{"formula": "2H-WS2 (P63/mmc) with I on 6.25% of the S sites (2.3×10²¹ cm⁻³)", "case": "bulk layered crystal, periodic array of neutral dopants, at the undoped r2SCAN+rVV10 lattice, no spin-orbit coupling", "xc": "TASK on r2SCAN+rVV10 geometries", "remark": "the same calculation in HSE06 missed its lab check", "computed doping-induced band gap change between the host-like band edges [eV]": -0.280}
{"formula": "amorphous In-Zn oxide (In:Zn = 1:2)", "case": "Zn atom (neighbours O at 1.95, 1.97 and 1.98 Å; H at 1.65 Å; nearest metal In at 2.87 Å; 1.64 Å from the defect) at interstitial H (charge -1; as H on metal; nearest metals Zn at 1.6 Å, In at 2.2 Å, Zn at 2.4 Å, Zn at 3.1 Å and In at 3.3 Å)", "xc": "HSE06 ΔSCF on r2SCAN geometries", "remark": "not checked against measurements; a learned potential made the glass; usually not the lowest form at this charge; without the cell's charged background, about 0.2 eV higher per unit of positive charge", "Zn 2p binding energy relative to the average for zinc in the defect-free film [eV]": -0.37}